First-principles data

Formula	Symmetry	Case	Method	Remark	Result
Mg2VI6	C2/m	sheet, 2 layers	EV93	-	me* 1.73 m₀
Hf2ZrTiSe8	C2/m, no. 12	-	HSE06+D3	-	average distance from Hf to its 6 nearest neighbors 2.653 Å; average distance from Zr to its 6 nearest neighbors 2.672 Å
(100) Sc4SiPS2 surface	I-4m2, no. 119	10.5 Å thick film	r2SCAN+rVV10	-	computed band-gap energy 0.0 eV
SnGeBi2Se5	Cm	(010) surface, 5.8 Å film	optB86b-vdW	-	VBM depth below vacuum 4.9 eV
MgCu2SiSe3Te	Cm, no. 8	-	LC-ωPBE	-	computed band-gap energy 6.6 eV
NbTi2SnS8	C2	sheet, 2 layers	r2SCAN+D3(BJ)	-	cleaving energy 0.4 J/m2
Pt5NiAs	Pmmm	P substituting for As, 1 in 4	HISS	-	mean density of states in a window of roughly ±0.4 eV centred on EF 0.302 states/eV per atom; total magnetization of the cell 0.000 μB; largest local spin magnetic moment μ_spin 1.706 μB
CaAu6Si2	P4/mmm, no. 123	platinum at the gold position (14-fold site), 1 of 24 replaced	vdW-DF-cx	doubtful: it includes the strain energy of another functional's geometry	substitutional energy -0.1 eV
ZrWN2	P-6m2, no. 187	oxygen at the nitrogen position (next to 2 W and 3 Zr), 1 of 16 replaced	HSE06	-	substitutional energy -1.2 eV
Ba9In4N	P-1, no. 2	neutral barium vacancy (3-fold site), pure-element reservoirs, 28-atom supercell	rev-vdW-DF2	doubtful: it includes the strain energy of another functional's geometry	formation enthalpy 1.5 eV
Se	Pm-3m, no. 221	substitutional bromine, 1 of 32 replaced	HSE06	-	mean density of states in a window of roughly ±0.4 eV centred on EF 0.447 states/eV per atom
Ta2Se	P4/nmm, no. 129	2D form, layer count 3	r2SCAN+D3(BJ)	-	nearest-neighbor distance averaged over all atoms 2.720 Å; thickness t measured between outermost atomic centres 27.02 Å; average interlayer distance d 9.904 Å